Simulation summary

Compound; Case; Method; Shortest distance from the molecule's C to the surface's Mo [Å]; Net Bader charge of the adsorbed molecule [e]
bare (110) face of molybdenum; trimethylindium adsorbed, 1.12 nm² cell; r2SCAN+rVV10; 2.77; -0.06